* P6/mmm NdGa2(10-12) on P4/nmm LaCuOSe(100): r²SCAN+rVV10 smallest cross-interface atomic separation 2.32 Å, potential step due to the interface dipole 0.0761 eV
* Al2Bi2Y5 (space group Cmce): DFT-r2SCAN V/N 28.4 Å3/atom
* interface between La0.8B0.2O1.5 and 4H-SiC: r²SCAN with hybrid band edges (remark: a learned potential made the glass) valence band offset (4H-SiC relative to La0.8B0.2O1.5) 1.93 eV
* I4/mmm Ba4Sb2O(001) on P63mc ZnO(10-10): r²SCAN+rVV10 ideal work of separation (W_sep) 1.54 J m⁻², smallest cross-interface atomic separation 2.44 Å, potential step due to the interface dipole -1.31 eV